| Formula | Symmetry | Theory | Small-sphere absorption in water over the 400–700 nm range [μm²/μm³] | Small-sphere absorption in water over the 700–1350 nm range [μm²/μm³] |
|---|---|---|---|---|
| PdAu5Zn2 | Pbam, no. 55 | DFT (r2SCAN) | 21 | 3.6 |
| Sr2Al2Si | C2/m, no. 12 | DFT (r2SCAN) | 17 | 6.8 |
| Mg2GaAl3 | R-3m, no. 166 | DFT (r2SCAN) | 5.1 | 1.6 |
| Sc2AgAl2 | C2/m | DFT (r2SCAN) | 23 | 5.5 |